First-principles data

HSE06@PBE gives Hf2ZrS6 in C2/m (+3% (001) biaxial strain) a calculated smallest direct gap of 1.998 eV.
DFT (LDA) predicts that Ga2AlSbAs2 in Cm has a calculated smallest direct gap of 0.610 eV.
HSEsol gives Ca3SiS in P3m1 (2 GPa) a calculated smallest direct gap of 1.339 eV.
GLLB-SC gives SrZrO3 in Amm2 a calculated smallest direct gap of 6.738 eV.